Task: estimate the PBE0-D3(BJ) result for the gas-phase reaction AlMe3(AsH3) → AlMe3 + AsH3.
Answer: length of the Al-As bond to the dissociating ligand before dissociation 2.713 Å, total Wiberg-Mayer bond index to the leaving ligand 0.43, relaxed force constant of the cleaved bond, before cleavage 33 N/m, q_Bader(LG), reactant (LG = leaving group) 0.03 e and non-ZPE-corrected dissociation energy to fragments in their unrelaxed geometries 53 kJ/mol